We ran PBEsol on brittle cleavage along a (0001) sheet of Si solutes occupying Co lattice sites in Co in No. 194 (silicon sheet concentration 4.78/nm², equivalent to 1 in every 4 primitive planar cells, neutral supercell, split at an interlayer distance of 1.98 Å) and found that its rigid decohesion energy at an opening of 2.2 Å is 4.431 J m⁻² and its unrelaxed cleavage energy at full separation is 4.732 J m⁻².
When brittle cleavage parallel to the (100) crystallographic plane of Fe in No. 229 (cleaved between atomic layers spaced 1.39 Å apart) is calculated with PBEsol, the rigid decohesion energy at an opening of 1.4 Å is 4.323 J m⁻², the rigid decohesion energy at an opening of 1.9 Å is 5.133 J m⁻², the rigid decohesion energy at an opening of 2.6 Å is 5.764 J m⁻², the rigid decohesion energy at an opening of 3.6 Å is 6.111 J m⁻² and the unrelaxed cleavage energy at full separation is 6.213 J m⁻².
We ran r2SCAN on cleavage through a sheet of interstitial H in the (110) plane of GaAs in F-43m (8.8 H per nm² or 2 per primitive cell of the plane, neutral cell, cut between atomic planes 2.00 Å apart, with Ga and As outermost on both sides) (remark: the guests' form in the crystal is probably only metastable) and found that its rigid decohesion energy at an opening of 0.25 Å is 0.159 J m⁻², its rigid decohesion energy at an opening of 0.45 Å is 0.424 J m⁻², its rigid decohesion energy at an opening of 0.6 Å is 0.652 J m⁻², its rigid decohesion energy at an opening of 0.65 Å is 0.729 J m⁻², its rigid decohesion energy at an opening of 0.9 Å is 1.099 J m⁻² and its rigid decohesion energy at an opening of 1.4 Å is 1.671 J m⁻².
We ran r2SCAN on cleavage on the (100) plane of Si in Fd-3m (cut between atomic planes 1.36 Å apart) and found that its rigid decohesion energy at an opening of 1.4 Å is 3.471 J m⁻², its rigid decohesion energy at an opening of 1.9 Å is 4.157 J m⁻², its rigid decohesion energy at an opening of 2.6 Å is 4.605 J m⁻², its rigid decohesion energy at an opening of 3.6 Å is 4.822 J m⁻² and its unrelaxed cleavage energy at full separation is 4.861 J m⁻².
We ran r2SCAN on brittle cleavage parallel to the (100) crystallographic plane of Al₂Au in No. 225 (CaF2-type, cut across a 1.50 Å interplanar gap to give one Al- and one Au-terminated surface) and found that its rigid decohesion energy at an opening of 0.15 Å is 0.068 J m⁻², its rigid decohesion energy at an opening of 0.3 Å is 0.202 J m⁻², its rigid decohesion energy at an opening of 0.45 Å is 0.451 J m⁻², its rigid decohesion energy at an opening of 0.6 Å is 0.741 J m⁻², its rigid decohesion energy at an opening of 0.7 Å is 0.945 J m⁻² and its rigid decohesion energy at an opening of 0.8 Å is 1.148 J m⁻².
When brittle cleavage along a (111) sheet of As solutes occupying Rh lattice sites in Rh in No. 225 (arsenic sheet concentration 4.0/nm², equivalent to 1 in every 4 primitive planar cells, neutral supercell, split at an interlayer distance of 2.19 Å) is calculated with r2SCAN, the unrelaxed cleavage energy at full separation is 3.773 J m⁻².
When brittle cleavage parallel to the (0001) crystallographic plane of WSe₂ in No. 194 (2H polytype, cleavage across the 3.25 Å gap between adjacent Se planes) is calculated with r2SCAN+rVV10, the rigid decohesion energy at an opening of 1.05 Å is 0.146 J m⁻², the rigid decohesion energy at an opening of 1.4 Å is 0.194 J m⁻², the rigid decohesion energy at an opening of 1.9 Å is 0.246 J m⁻², the rigid decohesion energy at an opening of 2.6 Å is 0.291 J m⁻², the rigid decohesion energy at an opening of 3.6 Å is 0.327 J m⁻² and the unrelaxed cleavage energy at full separation is 0.374 J m⁻².
We ran r2SCAN on cleavage on the (211) plane of Cu in Fm-3m (cut between atomic planes 0.73 Å apart) and found that its rigid decohesion energy at an opening of 1.05 Å is 1.921 J m⁻², its rigid decohesion energy at an opening of 1.4 Å is 2.462 J m⁻², its rigid decohesion energy at an opening of 1.9 Å is 2.993 J m⁻², its rigid decohesion energy at an opening of 2.6 Å is 3.394 J m⁻², its rigid decohesion energy at an opening of 3.6 Å is 3.611 J m⁻² and its unrelaxed cleavage energy at full separation is 3.680 J m⁻².
When brittle cleavage parallel to the (101̄0) crystallographic plane of GaN in No. 186 (wurtzite phase, interplanar distance 1.84 Å at the cut, each surface terminated by Ga and N) is calculated with r2SCAN, the rigid decohesion energy at an opening of 0.15 Å is 0.203 J m⁻², the rigid decohesion energy at an opening of 0.3 Å is 0.659 J m⁻², the rigid decohesion energy at an opening of 0.45 Å is 1.203 J m⁻², the rigid decohesion energy at an opening of 0.6 Å is 1.756 J m⁻², the rigid decohesion energy at an opening of 0.8 Å is 2.431 J m⁻² and the rigid decohesion energy at an opening of 1.05 Å is 3.123 J m⁻².
We ran r2SCAN on brittle cleavage along a (111) sheet of Hf solutes occupying Al lattice sites in Al in No. 225 (hafnium sheet concentration 3.63/nm², equivalent to 1 in every 4 primitive planar cells, neutral supercell, split at an interlayer distance of 2.30 Å) and found that its rigid decohesion energy at an opening of 0.25 Å is 0.156 J m⁻², its rigid decohesion energy at an opening of 0.45 Å is 0.421 J m⁻², its rigid decohesion energy at an opening of 0.52 Å is 0.522 J m⁻², its rigid decohesion energy at an opening of 0.65 Å is 0.710 J m⁻², its rigid decohesion energy at an opening of 0.9 Å is 1.037 J m⁻² and its rigid decohesion energy at an opening of 1.4 Å is 1.518 J m⁻².
When brittle cleavage parallel to the (0001) crystallographic plane of Al₃Pd₂ in No. 164 (D513 structure, cut between atomic planes 1.50 Å apart, with Al outermost on both sides) is calculated with r2SCAN, the rigid decohesion energy at an opening of 0.15 Å is 0.085 J m⁻², the rigid decohesion energy at an opening of 0.3 Å is 0.307 J m⁻², the rigid decohesion energy at an opening of 0.45 Å is 0.597 J m⁻², the rigid decohesion energy at an opening of 0.6 Å is 0.915 J m⁻², the rigid decohesion energy at an opening of 0.8 Å is 1.338 J m⁻² and the rigid decohesion energy at an opening of 1.05 Å is 1.818 J m⁻².
We ran r2SCAN on brittle cleavage parallel to the (311) crystallographic plane of MgO in No. 225 (cleaved between atomic layers 0.63 Å apart, one surface O-terminated and the other Mg-terminated) and found that its rigid decohesion energy at an opening of 0.15 Å is 0.170 J m⁻², its rigid decohesion energy at an opening of 0.3 Å is 0.576 J m⁻², its rigid decohesion energy at an opening of 0.45 Å is 1.111 J m⁻², its rigid decohesion energy at an opening of 0.6 Å is 1.713 J m⁻², its rigid decohesion energy at an opening of 0.8 Å is 2.554 J m⁻² and its rigid decohesion energy at an opening of 1.05 Å is 3.596 J m⁻².
When brittle cleavage parallel to the (111) crystallographic plane of NiSi₂ in No. 225 (CaF2 prototype, two Si-terminated surfaces, initial interplanar distance 1.55 Å at the cleavage plane) is calculated with r2SCAN, the rigid decohesion energy at an opening of 0.15 Å is 0.145 J m⁻², the rigid decohesion energy at an opening of 0.3 Å is 0.462 J m⁻², the rigid decohesion energy at an opening of 0.39 Å is 0.682 J m⁻², the rigid decohesion energy at an opening of 0.45 Å is 0.827 J m⁻², the rigid decohesion energy at an opening of 0.6 Å is 1.164 J m⁻² and the rigid decohesion energy at an opening of 0.8 Å is 1.522 J m⁻².
We ran r2SCAN on brittle cleavage parallel to the (111) crystallographic plane of NbC in No. 225 (cleaved between atomic layers 1.29 Å apart, one surface C-terminated and the other Nb-terminated) and found that its rigid decohesion energy at an opening of 1.05 Å is 5.400 J m⁻², its rigid decohesion energy at an opening of 1.4 Å is 7.107 J m⁻², its rigid decohesion energy at an opening of 1.9 Å is 8.571 J m⁻², its rigid decohesion energy at an opening of 2.6 Å is 9.408 J m⁻², its rigid decohesion energy at an opening of 3.6 Å is 9.736 J m⁻² and its unrelaxed cleavage energy at full separation is 9.885 J m⁻².
We ran r2SCAN on brittle cleavage parallel to the (100) crystallographic plane of ZrC in No. 225 (cleaved between atomic layers 2.36 Å apart, each surface terminated by both Zr and C) and found that its rigid decohesion energy at an opening of 0.15 Å is 0.139 J m⁻², its rigid decohesion energy at an opening of 0.3 Å is 0.454 J m⁻², its rigid decohesion energy at an opening of 0.45 Å is 0.841 J m⁻², its rigid decohesion energy at an opening of 0.49 Å is 0.948 J m⁻², its rigid decohesion energy at an opening of 0.6 Å is 1.239 J m⁻² and its rigid decohesion energy at an opening of 0.8 Å is 1.734 J m⁻².
We ran r2SCAN on brittle cleavage parallel to the (311) crystallographic plane of Al₂MgO₄ in No. 227 (spinel structure, a cut that shares one atomic plane's atoms between the two sides, with O outermost on both sides) (remark: may depend on the slab's thickness; this cut was chosen for its relaxed work, and a flat one may break fewer bonds) and found that its unrelaxed cleavage energy at full separation is 5.770 J m⁻².
We ran r2SCAN on brittle cleavage parallel to the (0001) crystallographic plane of Al₃Ni₂ in No. 164 (D513 structure, cut between atomic planes 1.44 Å apart, with Al outermost on both sides) and found that its rigid decohesion energy at an opening of 0.15 Å is 0.106 J m⁻², its rigid decohesion energy at an opening of 0.3 Å is 0.359 J m⁻², its rigid decohesion energy at an opening of 0.45 Å is 0.690 J m⁻², its rigid decohesion energy at an opening of 0.6 Å is 1.055 J m⁻², its rigid decohesion energy at an opening of 0.8 Å is 1.545 J m⁻² and its rigid decohesion energy at an opening of 1.05 Å is 2.105 J m⁻².
We ran r2SCAN on brittle cleavage parallel to the (111) crystallographic plane of NaCl in No. 225 (cleaved between atomic layers 1.62 Å apart, one surface Na-terminated and the other Cl-terminated) (remark: may depend on the slab's thickness) and found that its unrelaxed cleavage energy at full separation is 3.743 J m⁻².
When brittle cleavage parallel to the (011̄2) crystallographic plane of Be in No. 194 (cleaved between atomic layers spaced 0.44 Å apart) is calculated with r2SCAN, the rigid decohesion energy at an opening of 1.4 Å is 3.932 J m⁻², the rigid decohesion energy at an opening of 1.9 Å is 4.333 J m⁻², the rigid decohesion energy at an opening of 2.6 Å is 4.610 J m⁻², the rigid decohesion energy at an opening of 3.6 Å is 4.770 J m⁻² and the unrelaxed cleavage energy at full separation is 4.836 J m⁻².
When cleavage on the (0001) plane of C in P63/mmc (graphitic structure, cut between atomic planes 3.33 Å apart) is calculated with r2SCAN+rVV10, the rigid decohesion energy at an opening of 0.15 Å is 0.011 J m⁻², the rigid decohesion energy at an opening of 0.3 Å is 0.038 J m⁻², the rigid decohesion energy at an opening of 0.45 Å is 0.073 J m⁻², the rigid decohesion energy at an opening of 0.52 Å is 0.090 J m⁻², the rigid decohesion energy at an opening of 0.6 Å is 0.109 J m⁻² and the rigid decohesion energy at an opening of 0.8 Å is 0.155 J m⁻².